Calculated properties

According to PBEsol on HSE06 geometries, the Si-vacancy pair (Si_Ga–V_As) in GaAs (charge +1, spin 1/2, about Cs symmetry, nucleus: As with 1 Si at 2.39 Å and 3 Ga at 2.49 Å, 2.39 Å from the atom with the most spin) (remark: this charge is never the stable one; the isotropic part lacks core polarization; in a test radical the isotropic part was over 25% off the all-electron value) has an isotropic part of the ⁷⁵As hyperfine interaction of 44.7 MHz and a ⁷⁵As anisotropic HFCC (A∥ − A_iso)/2 of 15.4 MHz.